Computed values

Compound  Case  Method  Remark  log10 k_fwd (k_fwd in s⁻¹, adsorbed reactant) at 250 °C
amorphous SiO2 film surface with an areal OH density of 4.1/nm²  reaction O-H* + Si(OH)(OtBu)3 → O-Si(OtBu)3* + H2O (Si(OH)(OtBu)3 = tris(tert-butoxy)(hydroxy)silane), 1.45 nm² periodic slab, gas held at 10 Pa  transition-state theory on HSE06-D3(BJ)//r2SCAN+rVV10  r2SCAN+rVV10 missed its lab check on sticking probabilities; one patch of a glass that a learned potential made; the slab has a lower form; with estimated vibrations  -3.9